Calculated properties

[GGA-PBEsol] Li2CaMgBr4Cl2 (space group P1), -1% uniaxial strain along [010] (remark: without LO-TO splitting): top zone-centre optical mode = 298 1/cm
[AM05] ordered ZnS0.25Se0.75 (space group P-43m, no. 215), 2 GPa: volume = 21.7 Å3/atom
[MACE-MPA-0 (machine-learned potential)] PdIn2 (space group Fm-3m, no. 225): E_form = -0.40 eV per atom
[r²SCAN] Mg4HgZnO6 (space group P-3m1, no. 164): E_form = -2.28 eV per atom
[LC-ωPBE] ordered In0.5Ga0.25Al0.25P0.75Sb0.25 (space group Cm, no. 8): theoretical energy band gap = 5.21 eV
[r²SCAN] Ba2IrCu (space group R3m), +0.75% biaxial strain in the (0001) plane: density of electronic states g(E) within roughly 0.2 eV on either side of the Fermi level = 0.489 states/eV per atom, E_strain = 1.170 meV/atom, mean in-plane stress σ∥ (positive = tensile) = 0.695 GPa
[GGA-PBEsol] K2SF6 (space group Fm-3m, no. 225): G_VRH = 9.44 GPa, Hill-averaged Young's modulus = 24.42 GPa, elastic stiffness coefficient c11 = 30.97 GPa, elastic stiffness coefficient c12 = 14.09 GPa, elastic stiffness coefficient c44 = 10.17 GPa
[GGA-PBEsol] TaNi5 (space group Cmmm), -1.5% biaxial strain in the (001) plane: lowest zone-center optical phonon frequency (negative if imaginary) = 150.9 1/cm
[GGA-PBEsol] LaLuO3 (space group P-6m2): CBM effective mass = 0.50 m_0
[MS2] ordered Al0.5Ga0.5Pt (space group I4/mmm, no. 139): density of electronic states g(E) within roughly 0.2 eV on either side of the Fermi level = 0.379 states/eV per atom, average Fermi velocity = 8.870 10⁵ m/s
[r²SCAN] ordered Mg0.5Cd0.5O (space group R3m, no. 160): lowest zone-center optical phonon frequency (negative if imaginary) = 88.35 1/cm, isotropic average of the lattice thermal conductivity tensor at 300 K = 24.42 W m⁻¹ K⁻¹, κph(300 K) perpendicular to the c axis = 29.00 W m⁻¹ K⁻¹, mean phonon thermal conductivity κph at 300 K, excluding phonon-isotope scattering = 26.07 W m⁻¹ K⁻¹
[mBEEF] YTiB4 (space group Immm): volume = 10.3 Å3/atom